1. aqueous cleavage of the Ge-H bond of GeH(GeH3)2-H (a cluster model of germanium) by OH⁻ with N(CH3)4⁺, 3 further explicit waters, etchant at 1 mol/L, its parts already together, direct path with no adduct: ωB97M-V/SMD//B3LYP-D4 (remark: this method missed its lab check; no saddle was found, so a constrained structure stands in for it) ΔG‡ of the first step (concerted Ge–O formation and Ge–H cleavage) measured from the separated reactants at 25 °C 109.5 kJ/mol